Computed values

Formula	System	Method	Remark	Result
amorphous mixed oxide of indium, gallium and zinc in the atomic proportions 2:1:2	O atom (neighbours Ga at 1.86 Å (which has 5 O), In at 2.13 Å (5 O), In at 2.17 Å (6 O)), defect-free, melt-quenched sample 5, broadened by 1 eV, energy scale aligned to the experimental peak of ZnO	r2SCAN with half a core hole	such values missed their lab check; a learned potential made the glass	onset of the O K-edge absorption (where the cross-section reaches 0.25 Mb) 531.34 eV; centroid of the O K-edge absorption (over 528 to 548 eV) 538.55 eV; peak energy of the O K-edge absorption (1st of 3 peaks) 532.9 eV; peak energy of the O K-edge absorption (2nd of 3 peaks) 535.3 eV; peak energy of the O K-edge absorption (3rd of 3 peaks) 538.6 eV
amorphous mixed oxide of indium, gallium and zinc in the atomic proportions 10:1:1	mean spectrum of 8 random O atoms, defect-free, melt-quenched sample 6, broadened by 1 eV, energy scale aligned to the experimental peak of ZnO	LAK with a full core hole on r2SCAN geometries	such values missed their lab check; a learned potential made the glass	onset of the O K-edge absorption (where the cross-section reaches 0.25 Mb) 531.45 eV; centroid of the O K-edge absorption (over 528 to 548 eV) 538.27 eV; peak energy of the O K-edge absorption (1st of 2 peaks) 533.5 eV; peak energy of the O K-edge absorption (2nd of 2 peaks) 537.7 eV
amorphous In-Ga-O with In:Ga = 3:1	O atom (of a hydroxyl; neighbours Ga at 2.11 Å (which has 6 O), In at 2.27 Å (6 O), In at 2.57 Å (6 O); H at 0.974 Å; 0.97 Å from the defect) at interstitial H (charge +1; as a hydroxyl; nearest metals Ga at 2.4 Å, In at 2.6 Å, In at 2.7 Å, In at 2.8 Å and In at 3.1 Å), broadening of 1 eV, energy axis shifted so the ZnO peak matches experiment	r2SCAN with a full core hole	such values missed their lab check; a learned potential made the glass	onset of the O K-edge absorption (where the cross-section reaches 0.25 Mb) 533.49 eV; centroid of the O K-edge absorption (over 528 to 548 eV) 539.37 eV; peak energy of the O K-edge absorption (1st of 3 peaks) 536.5 eV; peak energy of the O K-edge absorption (2nd of 3 peaks) 541.0 eV; peak energy of the O K-edge absorption (3rd of 3 peaks) 544.9 eV
amorphous Ga-Zn-O with Ga:Zn = 1:1	O atom (neighbours Ga at 1.81 Å (which has 4 O), Ga at 1.92 Å (5 O), Zn at 1.94 Å (4 O)), defect-free, melt-quenched sample 3, broadened by 1 eV, energy scale aligned to the experimental peak of ZnO	r2SCAN with half a core hole	such values missed their lab check; a learned potential made the glass	onset of the O K-edge absorption (where the cross-section reaches 0.25 Mb) 532.40 eV; centroid of the O K-edge absorption (over 528 to 548 eV) 539.21 eV; peak energy of the O K-edge absorption (1st of 3 peaks) 534.9 eV; peak energy of the O K-edge absorption (2nd of 3 peaks) 536.5 eV; peak energy of the O K-edge absorption (3rd of 3 peaks) 539.2 eV
amorphous Ga-Zn-O with Ga:Zn = 2:1	O atom (of a hydroxyl; neighbours Zn at 1.89 Å (which has 4 O), Zn at 1.89 Å (4 O); H at 0.992 Å; 0.99 Å from the defect) at interstitial H (charge +1; as a hydroxyl; nearest metals Zn at 2.3 Å, Ga at 2.4 Å, Zn at 2.5 Å, Ga at 2.7 Å and Ga at 3.2 Å), broadening of 1 eV, energy axis shifted so the ZnO peak matches experiment	r2SCAN with a full core hole	such values missed their lab check; a learned potential made the glass; includes a lasting rearrangement of the glass	onset of the O K-edge absorption (where the cross-section reaches 0.25 Mb) 533.21 eV; centroid of the O K-edge absorption (over 528 to 548 eV) 539.73 eV; peak energy of the O K-edge absorption (1st of 3 peaks) 538.3 eV; peak energy of the O K-edge absorption (2nd of 3 peaks) 540.2 eV; peak energy of the O K-edge absorption (3rd of 3 peaks) 545.2 eV
amorphous In-Zn-O with In:Zn = 5:1	O atom (of a hydroxyl; neighbours In at 2.27 Å (which has 5 O), In at 2.39 Å (6 O), In at 2.43 Å (6 O); H at 0.976 Å; 0.98 Å from the defect) at interstitial H (charge +1; as a hydroxyl; nearest metals In at 2.4 Å, In at 2.5 Å, In at 2.6 Å, In at 2.8 Å and In at 3.3 Å), broadening of 1 eV, energy axis shifted so the ZnO peak matches experiment	r2SCAN with a full core hole	such values missed their lab check; a learned potential made the glass	onset of the O K-edge absorption (where the cross-section reaches 0.25 Mb) 532.93 eV; centroid of the O K-edge absorption (over 528 to 548 eV) 538.75 eV; peak energy of the O K-edge absorption (1st of 2 peaks) 535.7 eV; peak energy of the O K-edge absorption (2nd of 2 peaks) 538.6 eV
low-density amorphous structure of InGaZnO4 at 5.24 grams per cubic centimetre	O atom (neighbours Ga at 1.81 Å (which has 4 O), In at 2.06 Å (5 O), In at 2.11 Å (6 O); 2.13 Å from the defect) at an O vacancy (charge +2; the missing O was bonded to 1 In, 1 Ga and 1 Zn; nearest metals Ga at 2.4 Å, In at 2.5 Å, Zn at 2.6 Å, Ga at 2.8 Å and Zn at 3.3 Å), broadening of 1 eV, energy axis shifted so the ZnO peak matches experiment	LAK with a full core hole on r2SCAN geometries	such values missed their lab check; a learned potential made the glass	onset of the O K-edge absorption (where the cross-section reaches 0.25 Mb) 531.95 eV; centroid of the O K-edge absorption (over 528 to 548 eV) 538.59 eV; peak energy of the O K-edge absorption (1st of 3 peaks) 534.1 eV; peak energy of the O K-edge absorption (2nd of 3 peaks) 536.5 eV; peak energy of the O K-edge absorption (3rd of 3 peaks) 540.0 eV
amorphous Ga-Zn oxide (Ga:Zn = 5:1)	O atom (neighbours Ga at 1.79 Å (which has 4 O), Ga at 1.96 Å (5 O), Zn at 1.97 Å (4 O)), defect-free, quenched sample 8, 1 eV broadening, energy scale calibrated to ZnO's measured peak	r2SCAN with a full core hole	such values missed their lab check; a learned potential made the glass	onset of the O K-edge absorption (where the cross-section reaches 0.25 Mb) 532.49 eV; centroid of the O K-edge absorption (over 528 to 548 eV) 538.54 eV; peak energy of the O K-edge absorption (1st of 2 peaks) 534.2 eV; peak energy of the O K-edge absorption (2nd of 2 peaks) 538.8 eV
amorphous In-Zn oxide (In:Zn = 2:1)	O atom (neighbours In at 2.11 Å (which has 5 O), In at 2.16 Å (5 O), In at 2.19 Å (6 O), In at 2.31 Å (6 O); 2.42 Å from the defect) at an O vacancy (charge 0; the missing O was bonded to 4 In; nearest metals In at 2.0 Å, In at 2.0 Å, In at 2.5 Å, In at 2.6 Å and In at 3.3 Å), 1 eV broadening, energy scale calibrated to ZnO's measured peak	LAK with a full core hole on r2SCAN geometries	such values missed their lab check; a learned potential made the glass; it may ionize in a larger cell; includes a lasting rearrangement of the glass	onset of the O K-edge absorption (where the cross-section reaches 0.25 Mb) 531.31 eV; centroid of the O K-edge absorption (over 528 to 548 eV) 538.09 eV; peak energy of the O K-edge absorption (1st of 3 peaks) 533.2 eV; peak energy of the O K-edge absorption (2nd of 3 peaks) 537.3 eV; peak energy of the O K-edge absorption (3rd of 3 peaks) 539.6 eV
amorphous-phase Ga2O3	O atom (neighbours Ga at 1.88 Å (which has 4 O), Ga at 1.90 Å (4 O), Ga at 1.94 Å (4 O); 2.56 Å from the defect) at an O vacancy (charge 0; the missing O was bonded to 3 Ga; nearest metals Ga at 1.4 Å, Ga at 1.8 Å, Ga at 2.2 Å, Ga at 2.8 Å and Ga at 3.0 Å), broadening of 1 eV, energy axis shifted so the ZnO peak matches experiment	LAK with a full core hole on r2SCAN geometries	such values missed their lab check; a learned potential made the glass	onset of the O K-edge absorption (where the cross-section reaches 0.25 Mb) 532.78 eV; centroid of the O K-edge absorption (over 528 to 548 eV) 538.77 eV; peak energy of the O K-edge absorption (1st of 4 peaks) 534.5 eV; peak energy of the O K-edge absorption (2nd of 4 peaks) 537.8 eV; peak energy of the O K-edge absorption (3rd of 4 peaks) 539.2 eV; peak energy of the O K-edge absorption (4th of 4 peaks) 542.6 eV
amorphous mixed oxide of indium, gallium and zinc in the atomic proportions 3:2:1	O atom (neighbours Ga at 1.80 Å (which has 4 O), Ga at 1.89 Å (3 O), Zn at 1.94 Å (4 O); 3.0 Å from the defect) at an O vacancy (charge 0; the missing O was bonded to 1 In, 1 Ga and 1 Zn; nearest metals Zn at 1.5 Å, Ga at 1.7 Å, In at 2.5 Å, In at 3.1 Å and Ga at 3.4 Å), broadening of 1 eV, energy axis shifted so the ZnO peak matches experiment	r2SCAN with half a core hole	such values missed their lab check; a learned potential made the glass	onset of the O K-edge absorption (where the cross-section reaches 0.25 Mb) 532.40 eV; centroid of the O K-edge absorption (over 528 to 548 eV) 539.35 eV; peak energy of the O K-edge absorption (the only peak) 537.9 eV
amorphous mixed oxide of indium, gallium and zinc in the atomic proportions 1:4:1	O atom (neighbours Ga at 1.80 Å (which has 3 O), Ga at 1.95 Å (5 O), Zn at 1.95 Å (4 O); 2.7 Å from the defect) at an O vacancy (charge +2; the missing O was bonded to 1 In, 1 Ga and 1 Zn; nearest metals Ga at 2.4 Å, Zn at 2.6 Å, In at 2.6 Å, Ga at 2.8 Å and Ga at 2.9 Å), broadening of 1 eV, energy axis shifted so the ZnO peak matches experiment	r2SCAN with half a core hole	such values missed their lab check; a learned potential made the glass	onset of the O K-edge absorption (where the cross-section reaches 0.25 Mb) 531.61 eV; centroid of the O K-edge absorption (over 528 to 548 eV) 539.01 eV; peak energy of the O K-edge absorption (1st of 4 peaks) 533.5 eV; peak energy of the O K-edge absorption (2nd of 4 peaks) 535.3 eV; peak energy of the O K-edge absorption (3rd of 4 peaks) 539.4 eV; peak energy of the O K-edge absorption (4th of 4 peaks) 547.1 eV
amorphous Ga-Zn-O with Ga:Zn = 1:5	O atom (neighbours Ga at 1.84 Å (which has 4 O), Ga at 1.88 Å (4 O), Ga at 1.97 Å (3 O); 3.52 Å from the defect) at an O vacancy (charge 0; the missing O was bonded to 1 Ga and 3 Zn; nearest metals Ga at 1.6 Å, Zn at 1.7 Å, Zn at 2.6 Å, Zn at 2.8 Å and Ga at 3.2 Å), broadening of 1 eV, energy axis shifted so the ZnO peak matches experiment	r2SCAN with half a core hole	such values missed their lab check; a learned potential made the glass	onset of the O K-edge absorption (where the cross-section reaches 0.25 Mb) 532.60 eV; centroid of the O K-edge absorption (over 528 to 548 eV) 539.20 eV; peak energy of the O K-edge absorption (1st of 3 peaks) 534.6 eV; peak energy of the O K-edge absorption (2nd of 3 peaks) 536.9 eV; peak energy of the O K-edge absorption (3rd of 3 peaks) 540.3 eV
amorphous In-Ga-O with In:Ga = 2:1	O atom (of a hydroxyl; neighbours Ga at 1.98 Å (which has 5 O), Ga at 2.10 Å (5 O), In at 2.14 Å (6 O); H at 1.005 Å; 1.01 Å from the defect) at interstitial H (charge +1; as a hydroxyl; nearest metals Ga at 2.5 Å, Ga at 2.6 Å, In at 2.7 Å, In at 2.8 Å and In at 2.9 Å), broadening of 1 eV, energy axis shifted so the ZnO peak matches experiment	LAK with a full core hole on r2SCAN geometries	such values missed their lab check; a learned potential made the glass	onset of the O K-edge absorption (where the cross-section reaches 0.25 Mb) 534.02 eV; centroid of the O K-edge absorption (over 528 to 548 eV) 540.02 eV; peak energy of the O K-edge absorption (1st of 3 peaks) 535.7 eV; peak energy of the O K-edge absorption (2nd of 3 peaks) 538.4 eV; peak energy of the O K-edge absorption (3rd of 3 peaks) 541.5 eV
amorphous mixed oxide of indium, gallium and zinc in the atomic proportions 3:1:2	O atom (neighbours Zn at 2.05 Å (which has 4 O), In at 2.08 Å (5 O), In at 2.13 Å (5 O), Zn at 2.21 Å (4 O); 2.48 Å from the defect) at an O vacancy (charge +2; the missing O was bonded to 2 In and 1 Zn; nearest metals Zn at 2.2 Å, In at 2.3 Å, In at 2.4 Å, Zn at 2.7 Å and In at 3.0 Å), broadening of 1 eV, energy axis shifted so the ZnO peak matches experiment	r2SCAN with a full core hole	such values missed their lab check; a learned potential made the glass; includes a lasting rearrangement of the glass	onset of the O K-edge absorption (where the cross-section reaches 0.25 Mb) 531.47 eV; centroid of the O K-edge absorption (over 528 to 548 eV) 538.25 eV; peak energy of the O K-edge absorption (1st of 3 peaks) 533.9 eV; peak energy of the O K-edge absorption (2nd of 3 peaks) 536.7 eV; peak energy of the O K-edge absorption (3rd of 3 peaks) 540.1 eV
amorphous mixed oxide of indium, gallium and zinc in the atomic proportions 3:1:1	O atom (neighbours Ga at 1.98 Å (which has 4 O), In at 2.05 Å (4 O), In at 2.06 Å (5 O), Zn at 2.11 Å (4 O); 1.87 Å from the defect) at an O vacancy (charge +2; the missing O was bonded to 3 In and 1 Zn; nearest metals Zn at 2.1 Å, In at 2.3 Å, In at 2.4 Å, In at 2.6 Å and Ga at 3.8 Å), broadening of 1 eV, energy axis shifted so the ZnO peak matches experiment	r2SCAN with a full core hole	such values missed their lab check; a learned potential made the glass	onset of the O K-edge absorption (where the cross-section reaches 0.25 Mb) 532.29 eV; centroid of the O K-edge absorption (over 528 to 548 eV) 538.44 eV; peak energy of the O K-edge absorption (1st of 2 peaks) 535.5 eV; peak energy of the O K-edge absorption (2nd of 2 peaks) 537.6 eV
amorphous In-Ga-O with In:Ga = 1:2	O atom (neighbours In at 2.12 Å (which has 5 O), In at 2.12 Å (6 O), Ga at 2.13 Å (5 O), In at 2.20 Å (6 O)), defect-free, melt-quenched sample 5, broadened by 1 eV, energy scale aligned to the experimental peak of ZnO	r2SCAN with half a core hole	such values missed their lab check; a learned potential made the glass	onset of the O K-edge absorption (where the cross-section reaches 0.25 Mb) 531.43 eV; centroid of the O K-edge absorption (over 528 to 548 eV) 538.74 eV; peak energy of the O K-edge absorption (1st of 4 peaks) 533.2 eV; peak energy of the O K-edge absorption (2nd of 4 peaks) 535.8 eV; peak energy of the O K-edge absorption (3rd of 4 peaks) 537.5 eV; peak energy of the O K-edge absorption (4th of 4 peaks) 540.5 eV
amorphous In-Zn-O with In:Zn = 1:5	O atom (of a hydroxyl; neighbours Zn at 1.99 Å (which has 4 O), Zn at 2.04 Å (4 O), Zn at 2.07 Å (5 O); H at 0.999 Å; 1.0 Å from the defect) at interstitial H (charge +1; as a hydroxyl; nearest metals Zn at 2.3 Å, Zn at 2.4 Å, Zn at 2.6 Å, Zn at 2.7 Å and Zn at 2.8 Å), broadening of 1 eV, energy axis shifted so the ZnO peak matches experiment	r2SCAN with a full core hole	such values missed their lab check; a learned potential made the glass; includes a lasting rearrangement of the glass	onset of the O K-edge absorption (where the cross-section reaches 0.25 Mb) 533.67 eV; centroid of the O K-edge absorption (over 528 to 548 eV) 540.04 eV; peak energy of the O K-edge absorption (1st of 4 peaks) 535.9 eV; peak energy of the O K-edge absorption (2nd of 4 peaks) 539.9 eV; peak energy of the O K-edge absorption (3rd of 4 peaks) 542.7 eV; peak energy of the O K-edge absorption (4th of 4 peaks) 546.9 eV
amorphous mixed oxide of indium, gallium and zinc in the atomic proportions 2:1:1	O atom (neighbours Ga at 1.87 Å (which has 4 O), Zn at 1.96 Å (4 O), In at 2.21 Å (6 O), In at 2.59 Å (6 O)), defect-free, melt-quenched sample 7, broadened by 1 eV, energy scale aligned to the experimental peak of ZnO	LAK with a full core hole on r2SCAN geometries	such values missed their lab check; a learned potential made the glass	onset of the O K-edge absorption (where the cross-section reaches 0.25 Mb) 532.03 eV; centroid of the O K-edge absorption (over 528 to 548 eV) 538.39 eV; peak energy of the O K-edge absorption (1st of 3 peaks) 533.5 eV; peak energy of the O K-edge absorption (2nd of 3 peaks) 536.5 eV; peak energy of the O K-edge absorption (3rd of 3 peaks) 538.5 eV
amorphous mixed oxide of indium, gallium and zinc in the atomic proportions 1:2:1	O atom (neighbours Ga at 1.85 Å (which has 4 O), Zn at 1.91 Å (4 O), In at 2.18 Å (6 O)), defect-free, melt-quenched sample 8, broadened by 1 eV, energy scale aligned to the experimental peak of ZnO	r2SCAN with a full core hole	such values missed their lab check; a learned potential made the glass	onset of the O K-edge absorption (where the cross-section reaches 0.25 Mb) 532.05 eV; centroid of the O K-edge absorption (over 528 to 548 eV) 538.17 eV; peak energy of the O K-edge absorption (1st of 3 peaks) 534.5 eV; peak energy of the O K-edge absorption (2nd of 3 peaks) 537.5 eV; peak energy of the O K-edge absorption (3rd of 3 peaks) 540.9 eV
amorphous In-Ga oxide (In:Ga = 1:5)	O atom (neighbours Ga at 1.83 Å (which has 4 O), Ga at 1.89 Å (5 O), In at 2.14 Å (5 O)), defect-free, quenched sample 4, 1 eV broadening, energy scale calibrated to ZnO's measured peak	r2SCAN with half a core hole	such values missed their lab check; a learned potential made the glass	onset of the O K-edge absorption (where the cross-section reaches 0.25 Mb) 532.22 eV; centroid of the O K-edge absorption (over 528 to 548 eV) 539.35 eV; peak energy of the O K-edge absorption (1st of 3 peaks) 537.3 eV; peak energy of the O K-edge absorption (2nd of 3 peaks) 540.1 eV; peak energy of the O K-edge absorption (3rd of 3 peaks) 542.7 eV
amorphous mixed oxide of indium, gallium and zinc in the atomic proportions 2:1:3	O atom (of a hydroxyl; neighbours Zn at 1.97 Å (which has 4 O), Zn at 1.97 Å (4 O), Zn at 2.10 Å (4 O); H at 0.986 Å; 0.99 Å from the defect) at interstitial H (charge +1; as a hydroxyl; nearest metals Zn at 2.4 Å, Zn at 2.5 Å, Zn at 2.6 Å, Ga at 2.9 Å and Zn at 3.2 Å), broadening of 1 eV, energy axis shifted so the ZnO peak matches experiment	r2SCAN with half a core hole	such values missed their lab check; a learned potential made the glass; includes a lasting rearrangement of the glass	onset of the O K-edge absorption (where the cross-section reaches 0.25 Mb) 534.53 eV; centroid of the O K-edge absorption (over 528 to 548 eV) 540.24 eV; peak energy of the O K-edge absorption (the only peak) 539.6 eV
amorphous mixed oxide of indium, gallium and zinc in the atomic proportions 5:1:6	O atom (neighbours Ga at 1.82 Å (which has 4 O), Zn at 1.97 Å (4 O), Zn at 2.02 Å (5 O), Zn at 2.03 Å (5 O)), defect-free, quenched sample 7, rearranged to a lower-energy structure, broadened by 1 eV, energy axis aligned to the experimental ZnO peak	r2SCAN with half a core hole	such values missed their lab check; a learned potential made the glass	onset of the O K-edge absorption (where the cross-section reaches 0.25 Mb) 532.92 eV; centroid of the O K-edge absorption (over 528 to 548 eV) 538.92 eV; peak energy of the O K-edge absorption (the only peak) 536.7 eV
amorphous In-Ga-O with In:Ga = 1:1	O atom (neighbours Ga at 1.87 Å (which has 4 O), In at 2.00 Å (4 O), In at 2.25 Å (5 O); 2.16 Å from the defect) at an O vacancy (charge +2; the missing O was bonded to 3 In and 1 Ga; nearest metals In at 2.3 Å, Ga at 2.4 Å, In at 2.6 Å, In at 2.8 Å and In at 3.8 Å), broadening of 1 eV, energy axis shifted so the ZnO peak matches experiment	r2SCAN with a full core hole	such values missed their lab check; a learned potential made the glass	onset of the O K-edge absorption (where the cross-section reaches 0.25 Mb) 530.68 eV; centroid of the O K-edge absorption (over 528 to 548 eV) 538.29 eV; peak energy of the O K-edge absorption (1st of 5 peaks) 531.0 eV; peak energy of the O K-edge absorption (2nd of 5 peaks) 533.1 eV; peak energy of the O K-edge absorption (3rd of 5 peaks) 535.0 eV; peak energy of the O K-edge absorption (4th of 5 peaks) 539.6 eV
amorphous mixed oxide of indium, gallium and zinc in the atomic proportions 5:1:3	O atom (neighbours In at 2.07 Å (which has 5 O), In at 2.10 Å (5 O), In at 2.18 Å (5 O), In at 2.46 Å (6 O)), defect-free, melt-quenched sample 5, broadened by 1 eV, energy scale aligned to the experimental peak of ZnO	LAK with a full core hole on r2SCAN geometries	such values missed their lab check; a learned potential made the glass	onset of the O K-edge absorption (where the cross-section reaches 0.25 Mb) 531.40 eV; centroid of the O K-edge absorption (over 528 to 548 eV) 538.25 eV; peak energy of the O K-edge absorption (1st of 2 peaks) 533.0 eV; peak energy of the O K-edge absorption (2nd of 2 peaks) 537.4 eV
amorphous In-Ga-Zn oxide (In:Ga:Zn = 2:3:1)	O atom (neighbours Ga at 1.83 Å (which has 4 O), Ga at 1.88 Å (4 O), In at 2.12 Å (5 O)), defect-free, quenched sample 7, 1 eV broadening, energy scale calibrated to ZnO's measured peak	LAK with a full core hole on r2SCAN geometries	such values missed their lab check; a learned potential made the glass	onset of the O K-edge absorption (where the cross-section reaches 0.25 Mb) 532.70 eV; centroid of the O K-edge absorption (over 528 to 548 eV) 538.59 eV; peak energy of the O K-edge absorption (1st of 2 peaks) 534.3 eV; peak energy of the O K-edge absorption (2nd of 2 peaks) 537.1 eV
amorphous mixed oxide of indium, gallium and zinc in the atomic proportions 4:1:1	O atom (of those within 4 Å) whose 1s level changes most at an O vacancy (charge 0)	r2SCAN with half a core hole	such values missed their lab check; a learned potential made the glass; some sites may ionize in a larger cell; some sites aren't minima in HSE06; some sites include a lasting rearrangement of the glass	onset of the O K-edge absorption (where the cross-section reaches 0.25 Mb, with 1 eV broadening, calibrated to ZnO's measured peak, mean over the 3 sites where it's bonded to 3 In) 530.81 eV; onset of the O K-edge absorption (where the cross-section reaches 0.25 Mb, with 1 eV broadening, calibrated to ZnO's measured peak, mean over the 3 sites where it's bonded to 3 In and 1 Zn) 530.78 eV; onset of the O K-edge absorption (where the cross-section reaches 0.25 Mb, with 1 eV broadening, calibrated to ZnO's measured peak, mean over the 6 sites where it's bonded to 4 In) 530.98 eV; centroid of the O K-edge absorption (over 528 to 548 eV, with 1 eV broadening, calibrated to ZnO's measured peak, mean over 25 sites) 538.44 eV; centroid of the O K-edge absorption (over 528 to 548 eV, with 1 eV broadening, calibrated to ZnO's measured peak, lowest of 25 sites) 537.54 eV; centroid of the O K-edge absorption (over 528 to 548 eV, with 1 eV broadening, calibrated to ZnO's measured peak, highest of 25 sites) 539.01 eV
amorphous mixed oxide of indium, gallium and zinc in the atomic proportions 1:3:2	O atom (of a hydroxyl; neighbours Ga at 1.88 Å (which has 5 O), Zn at 1.96 Å (4 O); H at 1.002 Å; 1.0 Å from the defect) at interstitial H (charge +1; as a hydroxyl; nearest metals Zn at 2.3 Å, Ga at 2.3 Å, Zn at 2.8 Å, Ga at 2.9 Å and Ga at 3.0 Å), broadening of 1 eV, energy axis shifted so the ZnO peak matches experiment	r2SCAN with a full core hole	such values missed their lab check; a learned potential made the glass; includes a lasting rearrangement of the glass	onset of the O K-edge absorption (where the cross-section reaches 0.25 Mb) 534.03 eV; centroid of the O K-edge absorption (over 528 to 548 eV) 539.37 eV; peak energy of the O K-edge absorption (the only peak) 538.9 eV
amorphous Ga-Zn-O with Ga:Zn = 1:2	O atom (neighbours Ga at 1.89 Å (which has 4 O), Ga at 1.90 Å (4 O), Zn at 1.97 Å (4 O)), defect-free, melt-quenched sample 5, broadened by 1 eV, energy scale aligned to the experimental peak of ZnO	r2SCAN with a full core hole	such values missed their lab check; a learned potential made the glass	onset of the O K-edge absorption (where the cross-section reaches 0.25 Mb) 532.53 eV; centroid of the O K-edge absorption (over 528 to 548 eV) 538.63 eV; peak energy of the O K-edge absorption (1st of 3 peaks) 535.6 eV; peak energy of the O K-edge absorption (2nd of 3 peaks) 539.4 eV; peak energy of the O K-edge absorption (3rd of 3 peaks) 541.6 eV